formula; case; theory; remark; result
crystalline V3Pt/a-ZrO2, with 7 interfacial O atoms per nm²; -; DFT (r2SCAN); a learned potential made the glass; "work function of the parted electrode 5.307 eV; unrelaxed work of separation 2.900 J/m²"
rhombohedral LaCuO2(01-12) covered by monoclinic zirconia(111); -; r2SCAN+rVV10 with HSE06 band edges; -; "valence offset (film less substrate) -1.19 eV; conduction offset (film less substrate) 0.19 eV"
trigonal calcium magnesium nitride (10-11) deposited on tetragonal magnesium germanium arsenide (110); -; r2SCAN+rVV10; -; "work of separation 0.86 J/m²; shortest distance across 2.05 Å; interface dipole -2.33 eV"
orthorhombic Cu2MgSiS4(010) deposited on rhombohedral bismuth telluride (0001); -; r2SCAN+rVV10; -; "work of separation 0.26 J/m²; shortest distance across 3.51 Å; interface dipole 0.02 eV"
C_Si at the CoSi2/Si(001) interface with 0.5 ML Co; 1.69×10¹⁴ per cm²; DFT (r2SCAN); "another sort of site lies lower; the contact is strongly strained; a lone dopant may differ; an idealized interface; this method failed its lab check"; "energy relative to the main interface site (in place of Co, in the interior of CoSi2) 0.78 eV; energy relative to the main interface site (in place of Si, in the interior of CoSi2) 2.44 eV"
rhombohedral cuprous chromite (1-102) deposited on cubic germanium telluride (100); -; r2SCAN+rVV10; -; "work of separation 0.70 J/m²; shortest distance across 2.92 Å; interface dipole 0.40 eV"
indium monoselenide (0001) (P-6m2) covered by rhombohedral cadmium chloride (0001); -; r2SCAN+rVV10 with HSE06 band edges; -; "valence offset (film less substrate) -3.07 eV; conduction offset (film less substrate) 0.69 eV"
a-Ta0.8Sc0.2O2.3 deposited on 4H-SiC; -; r2SCAN with hybrid band edges; a learned potential made the glass; hole barrier 2.168 eV
Au2Ga/zinc oxide (10-10) interface; -; DFT (r2SCAN); -; interface energy 0.49 J/m²
orthorhombic dicalcium silicate (010) covered by orthorhombic disilicon dinitride oxide (100); -; r2SCAN+rVV10 with HSE06 band edges; -; "valence offset (film less substrate) -0.08 eV; conduction offset (film less substrate) 0.64 eV"
Zr3Si/a-Al2O3; -; DFT (r2SCAN); a learned potential made the glass; "work function of the parted electrode 3.273 eV; unrelaxed work of separation 2.777 J/m²"
tetragonal chromium dioxide (100) deposited on cubic yttrium oxide (110); -; r2SCAN+rVV10; this method failed a lab check: work of separation; work of separation 1.29 J/m²
P-4m2 HgCdTe2(112) [zincblende (110)] on Amm2 La4O4Se3(110); -; r2SCAN+rVV10; -; "work of separation 0.72 J/m²; shortest distance across 2.14 Å; interface dipole 1.12 eV"
hafnium oxide (210) (polar orthorhombic hafnia type)–iridium(001) interface; -; r2SCAN+rVV10; this method failed a lab check: a work of adhesion's change between two substrates; "work of separation 2.05 J/m²; work of adhesion (at most twice the metal's surface energy) 2.05 J/m²; contact angle 115 degrees"
Cd0.4375Mg0.5625S/In0.1875Al0.6875Ga0.125P on Ge(110); -; HSE06 with spin–orbit coupling; this method failed a lab check: barrier for electrons; electron barrier from the first layer into the second 0.215 eV
crystalline Nb3Pt on amorphous Al2O3 with 4.5 O/nm² between them; -; DFT (r2SCAN); a learned potential made the glass; "work function of the parted electrode 5.068 eV; unrelaxed work of separation 3.289 J/m²"
tetragonal diplatinum silicide (112) deposited on cubic palladium(100); -; r2SCAN+rVV10; -; "work of separation 3.59 J/m²; shortest distance across 2.24 Å; contact potential 0.13 eV"
hexagonal magnesium diboride (10-11) deposited on cubic zinc telluride (110); -; r2SCAN+rVV10; this method failed a lab check: work of separation; work of separation 0.99 J/m²
ScRu on 4H-SiC(0001); -; r2SCAN with HSE06 band edges; this method failed its lab check; "electron barrier 1.11 eV; hole barrier 2.03 eV"
tetragonal magnesium fluoride (110) deposited on rhombohedral NaTmS2(0001); -; r2SCAN+rVV10; -; "work of separation 0.43 J/m²; shortest distance across 2.15 Å; interface dipole 0.19 eV"
AgNb0.75Sb0.25O3/KNbO3 on SrTiO3(001); -; a dielectric-dependent hybrid with spin–orbit coupling; this method failed a lab check: barrier for electrons; electron barrier from the first layer into the second -0.137 eV
berlinite-type gallium phosphate (01−12)–nickel(111) interface; -; r2SCAN+rVV10; this method failed a lab check: a work of adhesion's change between two substrates; "work of separation 0.98 J/m²; work of adhesion (at most twice the metal's surface energy) 0.98 J/m²; contact angle 127 degrees"
titanium dioxide (101) (I4_1/amd) covered by orthorhombic osmium diphosphide (001); -; r2SCAN+rVV10 with HSE06 band edges; -; "valence offset (film less substrate) 2.95 eV; conduction offset (film less substrate) 0.73 eV"
Zr-ended orthorhombic perovskite-type strontium zirconate (101)–platinum(111) interface; -; r2SCAN+rVV10; -; spacing 2.09 Å